Simulation summary

According to PW6B95-D3(BJ)//ωB97X-D3(BJ), the gas-phase ligand exchange MoCp(CO)2(NO) + AlH3 → MoH(CO)2(NO) + AlH2Cp (remark: not checked against measurements) has a heat of reaction ΔH at 298 K of 221.4 kJ mol⁻¹. At the ωB97M-V//PBE0-D3(BJ) level, the gas-phase reaction PH3 → PH2 + H shows a ΔH_rxn at 298 K of 346.8 kJ mol⁻¹. At the PBE0-D3(BJ) level, the gas-phase reaction La(OMe)3 → LaH(OMe)2 + HCHO (remark: not checked against measurements) shows a heat of reaction at 298 K (ΔH, negative if exothermic) of 275.1 kJ mol⁻¹ and a ΔS of reaction at T = 298 K and p = 1 bar of 152 J/(mol K). According to ωB97M-V//PBE0-D3(BJ), the gas-phase reaction HfCl3(OiPr) → HfCl3(OH) + propene (remark: not checked against measurements) has a heat of reaction at 298 K (ΔH, negative if exothermic) of 76.2 kJ mol⁻¹, a ΔG (298 K, 1 bar) of 26 kJ mol⁻¹, a ΔG (500 K, 1 bar) of -11 kJ mol⁻¹ and a ΔG (700 K, 1 bar) of -49 kJ mol⁻¹. According to r2SCAN+rVV10//PBE0-D3(BJ), the gas-phase reaction cyclo[CH2CH2CH2CH2CH2] → cyclo[CH2CH2CH2CH2CH] + H has a ΔH_rxn at 298 K of 375.0 kJ mol⁻¹. At the r2SCAN-D4//ωB97X-D3(BJ) level, the metathesis reaction TiI4 + SiCl4 → TiClI3 + SiCl3I in the gas phase (remark: not checked against measurements) shows a heat of reaction ΔH at 298 K of 10.0 kJ mol⁻¹. At the r2SCAN-D4//ωB97X-D3(BJ) level, the gas-phase abstraction pathway from InF3 + H to InF2 + HF shows a heat of reaction ΔH at 298 K of -141.3 kJ mol⁻¹. According to PBE0-D3(BJ), the gas-phase reaction Nb(N(CH3)2)5 → Nb(CH3NCH2)(N(CH3)2)3 + HN(CH3)2 (remark: not checked against measurements) has a ΔH_rxn at 298 K of 68.2 kJ mol⁻¹ and a molar reaction entropy at 298 K, 1 bar of 204 J/(mol K). At the ωB97M(2)//PBE0-D3(BJ) level, the gas-phase reaction Ru(dmbd)(CO)3 → Ru(CO)3 + dmbd (dmbd: 2,3-dimethylbutadiene) (remark: not checked against measurements) shows a ΔH_rxn at 298 K of 311.2 kJ mol⁻¹. At the RPBE//PBE0-D3(BJ) level, the gas-phase reaction CH3NCO → CH3 + NCO (remark: not checked against measurements) shows a ΔH_rxn at 298 K of 349.1 kJ mol⁻¹. According to PBE0-D3(BJ)//ωB97X-D3(BJ), the gas-phase reaction Hf(CH3)2Cp2 + SiCl(OSiH3)3 → Hf(CH3)Cp2Cl + Si(CH3)(OSiH3)3 (second reactant: a molecular model of a chloride; surface modeled: silica) (remark: not checked against measurements) has a heat of reaction ΔH at 298 K of -117.6 kJ mol⁻¹. At the ωB97M(2)//PBE0-D3(BJ) level, the gas-phase reaction V(OMe)4 + NH3 → V(NH2)(OMe)3 + MeOH (remark: not checked against measurements) shows a heat of reaction at 298 K (ΔH, negative if exothermic) of 48.6 kJ mol⁻¹. At the RPBE//PBE0-D3(BJ) level, the gas-phase reaction SiH3CH3 → SiHCH3 + H2 (remark: not checked against measurements) shows a ΔH_rxn at 298 K of 217.8 kJ mol⁻¹. At the PBE0-D3(BJ)//ωB97X-D3(BJ) level, the gas-phase reaction MoO2Br2 + Si(OSiH3)3 → MoOBr2 + Si(O)(OSiH3)3 (second reactant: a molecular model of an E′ centre, which is a threefold Si with an unpaired electron; surface modeled: silica) (remark: not checked against measurements; the pair has a much lower bound form, so the molecule may stay on the site instead) shows a heat of reaction ΔH at 298 K of 88.2 kJ mol⁻¹. At the optB88-vdW//PBE0-D3(BJ) level, the gas-phase reaction RuOF3 → RuF3 + O (remark: not checked against measurements) shows a ΔH_rxn at 298 K of 488.9 kJ mol⁻¹. According to r2SCAN-D4//ωB97X-D3(BJ), the protonolysis reaction BCl3(g) + H2O2(g) → BCl2OOH(g) + HCl(g) has a heat of reaction ΔH at 298 K of -51.2 kJ mol⁻¹.